## LiBa3Ru2O9 in P-3m1, neutral O vacancy (next to 1 Ru), 30-atom cell, from the pure elements
HSE results
remark: doubtful: it includes the strain energy of another functional's geometry
formation enthalpy: 1.59 eV